| Compound | Space group | Method | Volume [Å³ per atom] |
|---|---|---|---|
| Ru2TiHfO8 | No. 10 | DFT-PBE | 11.3 |